DFT results

[Zr(C2H4NO2)2(OH)3]⁻(aq), pentagonal bipyramidal, singlet, ligand bound by 2 amine N and 2 carboxyl O; ligand, in any protonation state: glycinate; B3LYP-D4/C-PCM with 12 explicit outer waters; mean bond length from Zr to the ligand's carboxyl O: 2.248 Å; mean bond length from Zr to the ligand's amine N: 2.392 Å; mean bond length from Zr to hydroxide: 2.070 Å; number of hydrogen bonds donated to the outer waters: 3; number of hydrogen bonds accepted from the outer waters: 8